DFT results

| Formula | Symmetry | System | Theory | Result |
|---|---|---|---|---|
| rubidium iridium nitride Rb2IrN2 | P-3m1 | - | DFT (r2SCAN) | mass density 5.11 g/cm^3; formation energy ΔEcp relative to the most competing phases 91 meV/atom; D(EF) 0.19 per eV per atom |
| BaAgGa6 | P4/mmm | - | DFT (r2SCAN) | mass density 6.54 g/cm^3; formation energy ΔEcp relative to the most competing phases 1 meV/atom; atomisation energy per atom 3.06 eV per atom; D(EF) 0.28 per eV per atom |
| aluminum bismuth arsenide Al4Bi3As | P-43m | - | Boltzmann equation in r2SCAN+rVV10 | relative coherence contribution to the lattice thermal conductivity at room temperature (BTE, r2SCAN) 1.00 %; lattice thermal conductivity anisotropy ratio κ_max/κ_min at room temperature (BTE, r2SCAN) 1.00; lattice contribution to the thermal conductivity along the least conducting axis at room temperature, calculated by solving the BTE with the r²SCAN functional 17.81 W m⁻¹ K⁻¹; mean phonon Γ/ω at room temperature (r2SCAN BTE) 0.30 %; r2SCAN BTE lattice thermal conductivity at room temperature, averaged over x, y and z 17.81 W m⁻¹ K⁻¹ |
| half-Heusler TiPdSn | - | - | DFT (r2SCAN) | V/N 19.6 Å³/atom |
| CuNiSbS3 | P212121 | - | DFT (r2SCAN) | V/N 18.8 Å³/atom |
| GaMo4Se8 | F-43m | (511) surface | DFT (r2SCAN) | γ_surf 0.53 J m⁻² |
| YAlSe3 | Pm | - | DD-r2SCANH with spin-orbit coupling | DD-r²SCANH Eg(min. direct) − Eg(fundamental) 0.03 eV |
| β-CuB4O7 | - | - | r2SCAN+U with independent particles and r2SCAN+U's gap, at long wavelengths | long-wavelength birefringence in the independent-particle approximation 0.112; static refractive index in the independent-particle approximation 1.84 |
| mercury tin sulfide HgSnS3 | P2_1/m | - | DFT (r2SCAN) | EPC constant λ at a p-type doping level of 0.1 holes/atom (r2SCAN) 0.47; logarithmic average phonon frequency ω_log at 0.1 holes per atom in r2SCAN 5.1 meV; anisotropic Tc at a doping of 0.1 holes per atom (r2SCAN) 0.5 K; superconducting critical temperature Tc at a hole concentration of 0.1 per atom in r2SCAN 0.4 K |
| gadolinium tin iodide Gd2SnI2 | R-3m | - | hybrid DFT (HSE06) | theoretical band gap 0.28 eV |
| yttrium cobalt gallium carbide YCo2GaC | Cmcm | - | DFT (r2SCAN) | theoretical band gap 0.00 eV |
| NH4Cu(HSeO3)2Cl | P2_12_12_1 | - | r2SCAN+U | ν (strongest IR line) 2974 cm^-1; integrated intensity of the strongest infrared band 2594 km/mol per formula unit; volume-normalized sum of all IR mode intensities 78.30 km/mol per Å³; relative contribution of the strongest band to the total infrared intensity 17 %; maximum phonon frequency ω_max at the Gamma point (no NAC) 3409 cm^-1 |
| Sb4Te3Se3 | Cm | (20-1) surface | r2SCAN+rVV10 | γ_surf 0.35 J m⁻² |
| Y2O2(O2) | C2/m | - | DFT (r2SCAN) | phononic thermal conductivity κph parallel to the crystallographic a axis at 600 K from the BTE at the r2SCAN level 8.27 W m⁻¹ K⁻¹; κph(600 K) parallel to b from the Peierls–Boltzmann equation at the r²SCAN level 8.40 W m⁻¹ K⁻¹; κph ∥ c (600 K, BTE, r2SCAN) 7.29 W m⁻¹ K⁻¹; MFP below which phonons contribute 50% of κ_lat at 600 K (r²SCAN, BTE) 17.6 nm; directionally averaged lattice thermal conductivity κl at 600 K for a monoisotopic composition (Peierls–Boltzmann equation, r2SCAN) 8.03 W m⁻¹ K⁻¹; four-phonon scattering fraction for heat-carrying modes at 600 K from the Boltzmann transport equation with r2SCAN 7.1 % |
| Al2SiSe | I-42d | - | AMSET without the carriers' screening of phonons (r2SCAN's bands fitted to HSE06's, with spin-orbit coupling) | fraction of hole scattering due to polar phonons in the pure crystal at 600 K 89 %; AMSET peak σS² along the most favorable axis divided by σS² along the least favorable axis at equal p-type doping and 600 K 1.2; (S²σ)_max for hole doping along the highest-PF axis (AMSET, T = 600 K) 44.6 μW/(cm K²); AMSET-predicted p-type electrical conductivity at a carrier density of 10¹⁹ cm⁻³ and T = 600 K 33 S/cm; hole drift mobility μ computed using AMSET at a carrier density of 10¹⁹ cm⁻³ and 600 K 20 cm²/Vs |
| CdBeS2 | I-42d | - | HSEsol | V/N 18.5 Å³/atom |